Calculated properties

| crystal | space group | system | theory | calculated energy band gap [eV] |
|---|---|---|---|---|
| Ti2TaBi | P4/mmm | - | HSE12s | 0.0 |
| tetragonal AlLiI4 | I-4 | - | DFT-HSE06 | 4.8 |
| monoclinic Al2GaScN4 | Pm | - | DSH | 4.8 |
| hexagonal HgSrSi | P6_3/mmc | +2.4% [0001] uniaxial strain, lateral dimensions fixed | DFT-HSE06 | 0.0 |